We ran LDA on a neutral Mn-on-Fe antisite in FeMnSr2O6 (space group P4/mmm, #123) (40 atoms/cell) and found that its density of states within about 0.4 eV of the Fermi level is 0.498 states/eV per atom, its spin polarisation near the Fermi level is 47.76 %, its net spin moment of the cell is 24.74 μB and its largest spin moment on one atom is 2.631 μB.
When As replacing S in Pt4SSe6Te (space group P1, #1) (1-in-4 replacement) is calculated with HSE06, the density of states within about 0.4 eV of the Fermi level is 0.106 states/eV per atom.
When Al5Ti4 (space group I4/mmm, #139) is calculated with r²SCAN, the density of states within about 0.4 eV of the Fermi level is 0.730 states/eV per atom.
When Cd substituting for Al (6-fold site) in Ba3Mg2Al7 (space group R-3m) (1 in 28) is calculated with r²SCAN, the density of states within about 0.4 eV of the Fermi level is 0.434 states/eV per atom.